Simulation summary

At the LAK on r2SCAN geometries level, an O atom (bonded to 1 Ga and 3 Zn; 3.63 Å from the defect) at interstitial H (charge +1; as a hydroxyl; nearest metals Zn at 2.4 Å, Zn at 2.5 Å, Zn at 2.5 Å, Zn at 2.6 Å and Zn at 2.6 Å) in Ga-Zn-O in the amorphous phase (Ga:Zn at. ratio 1:5) (remark: such values missed their lab check; a learned potential made the glass) shows a ¹⁷O quadrupole coupling C_Q (eQV_zz/h) of -2.52 MHz.

According to HSE06 on r2SCAN geometries, an O atom (bonded to 4 Ga at 1.88 to 2.04 Å) in Ga-Zn-O in the amorphous phase (Ga:Zn at. ratio 5:1) (quenched sample no. 3, free of defects) (remark: such values missed their lab check; a learned potential made the glass; the sign means little, as η is near 1) has a ¹⁷O quadrupole coupling C_Q (eQV_zz/h) of 2.73 MHz.

According to LAK on r2SCAN geometries, an O atom (bonded to 1 In, 1 Ga and 1 Zn; 2.65 Å from the defect) at interstitial H (charge +1; as a hydroxyl; nearest metals Zn at 2.3 Å, Ga at 2.6 Å, Ga at 2.7 Å, In at 2.9 Å and Zn at 2.9 Å) in amorphous indium gallium zinc oxide with an atomic ratio of In:Ga:Zn = 1:1:4 (remark: such values missed their lab check; a learned potential made the glass) has a ¹⁷O quadrupole coupling C_Q (eQV_zz/h) of 4.31 MHz.

At the r2SCAN meta-GGA level, an O atom (bonded to 2 In and 2 Zn at 1.94 to 2.24 Å) (the higher in coupling of 2 such) in amorphous In-Zn oxide (In:Zn = 2:1) (defect-free, quenched sample 7) (remark: such values missed their lab check; a learned potential made the glass) shows a ¹⁷O quadrupole coupling C_Q (eQV_zz/h) of -1.91 MHz and a ηQ of 0.59.

At the r2SCAN meta-GGA level, an O atom (bonded to 3 Ga; 3.20 Å from the defect) at an O vacancy holding two H (charge 0; as two H on metals; the missing O was bonded to 3 Ga; nearest metals Ga at 1.7 Å, Ga at 2.1 Å, Ga at 2.9 Å, Ga at 3.2 Å and Ga at 3.5 Å) in amorphous Ga2O3 (a-Ga2O3) (remark: such values missed their lab check; a learned potential made the glass) shows a ¹⁷O quadrupole coupling C_Q (eQV_zz/h) of 5.77 MHz and a ηQ of 0.17.

At the r2SCAN meta-GGA level, an O atom (bonded to 3 Ga at 1.81 to 2.05 Å) in Ga-Zn-O in the amorphous phase (Ga:Zn at. ratio 2:1) (quenched sample no. 5, free of defects) (remark: such values missed their lab check; a learned potential made the glass) shows a ¹⁷O quadrupole coupling C_Q (eQV_zz/h) of 4.44 MHz and a ηQ of 0.86.

According to HSE06 on r2SCAN geometries, an O atom (bonded to 3 In and 1 Ga at 2.13 to 2.19 Å) in In-Ga-O in the amorphous phase (In:Ga at. ratio 2:1) (quenched sample no. 8, free of defects) (remark: such values missed their lab check; a learned potential made the glass; the sign means little, as η is near 1) has a ¹⁷O quadrupole coupling C_Q (eQV_zz/h) of 3.37 MHz.

At the r2SCAN meta-GGA level, an O atom (bonded to 1 In, 1 Ga and 1 Zn at 1.85 to 2.18 Å) in amorphous indium gallium zinc oxide with an atomic ratio of In:Ga:Zn = 1:2:1 (quenched sample no. 8, free of defects) (remark: such values missed their lab check; a learned potential made the glass) shows a ¹⁷O quadrupole coupling C_Q (eQV_zz/h) of 6.09 MHz and a ηQ of 0.78.